HSE06 gives Al$_2$Ga$_4$N$_2$P$_3$As (P1) (remark: doubtful: it includes the strain energy of another functional's geometry) a ΔH$_{mix}$ relative to Ga$_6$N$_2$P$_3$As (Cm) and Al$_6$N$_2$P$_3$As (Cm) of 22.87 meV/atom.